Simulation summary

r2SCAN+U+rVV10 run on Mn2NaRb3Br8 (P-3m1, trigonal) finished: electron mass (in the ab plane) = 0.49 m_e, electron mass (along c) = 0.46 m_e
r2SCAN+rVV10 run on GeH4 (P2_12_12_1, orthorhombic) finished: electron mass (along a) = 0.42 m_e, electron mass (along b) = 0.53 m_e, electron mass (along c) = 0.65 m_e
r2SCAN+U run on TaMnZn2O6 (P1, triclinic) finished: electron mass (at 20° from c) = 0.74 m_e, electron mass (at 20° from a) = 0.87 m_e
r2SCAN+U+rVV10 run on VFe2Br8 (C2/m, monoclinic) finished: electron mass (along c) = 5.2 m_e